{"compound": "free-standing (101) slab of tetragonal (P42/nmc) HfO2 with 6 cation layers", "system": "indexed on a 3.6 × 3.6 × 5.2 Å cell, bare, doped with 2 Al for Hf and 1 O vacancy per 45 Å² cell, dopants in the outermost cation layer", "method": "r²SCAN+rVV10", "remark": "not checked against measurements; the doped film is only metastable", "solution energy relative to corundum and monoclinic HfO2 [eV per Al]": 0.507, "dopant-induced shift in the vacuum-level step ΔE_vac (dopant side minus far side) [eV]": 0.13}
{"compound": "a free-standing (-111) film of 6 cation layers cut from monoclinic (P21/c) ZrO2", "system": "bare, doped with 1 Al for Zr and 1 interstitial H per 44 Å² cell, dopants in the second cation layer", "method": "LDA on r²SCAN+rVV10 geometries", "remark": "not checked against measurements", "E_sol (from α-Al2O3 and H2O, releasing m-ZrO2) [eV per Al]": 0.774, "dopant-induced shift in the vacuum-level step ΔE_vac (dopant side minus far side) [eV]": 0.16}